CdHgZn4O6 [#156] by hybrid DFT (HSE06) → computed minimum direct band gap 0.386 eV, hole conductivity effective mass (directional harmonic mean) 0.883 m0
SrHOI [P63mc] by ωB97X → computed minimum direct band gap 8.800 eV